DFT results

Ta₂VCN₂ (space group Cm), with the lattice vectors of Ta₂NbCN₂
functional: r2SCAN
ρ(300 K): 53 micro-ohm cm

CaY₄ (space group I4/m)
functional: PBEsol
ρ(300 K): 60 micro-ohm cm

Sr₂NiGe (space group R3m)
functional: r2SCAN
ρ(300 K): 56 micro-ohm cm

CaRu₂Zn₂B (space group P4/mmm)
functional: r2SCAN
ρ(300 K): 53 micro-ohm cm